{"formula": "indium zinc oxide (amorphous, 2 In per 1 Zn)", "case": "O atom (bonded to 3 In and 1 Zn; 3.72 Å from the defect) at two interstitial H from a split H2 (charge 0; as one H on metal and a hydroxyl; the metals nearest to either H are Zn at 1.8 Å, In at 2.0 Å, Zn at 2.5 Å, In at 2.6 Å and In at 2.6 Å)", "xc": "r²SCAN", "remark": "not checked against measurements; a learned potential made the glass; with the core hole its sign may differ", "initial-state O 1s core-level binding energy shift relative to the O average in the defect-free film [eV]": -0.20, "O 1s BE shift (initial state only, same atom, defective minus pristine) [eV]": 0.06}
{"formula": "indium zinc oxide (amorphous, 1 In per 1 Zn)", "case": "O atom (bonded to 2 In and 2 Zn; 3.47 Å from the defect) at interstitial H (charge +1; as a hydroxyl; nearest metals Zn at 2.5 Å, Zn at 2.5 Å, Zn at 2.5 Å, In at 2.7 Å and In at 2.8 Å)", "xc": "r²SCAN", "remark": "not checked against measurements; a learned potential made the glass; includes a lasting rearrangement of the glass; without the cell's charged background, about 0.2 eV higher per unit of positive charge; with the core hole its sign may differ", "initial-state O 1s core-level binding energy shift relative to the O average in the defect-free film [eV]": 0.47, "O 1s BE shift (initial state only, same atom, defective minus pristine) [eV]": 0.09}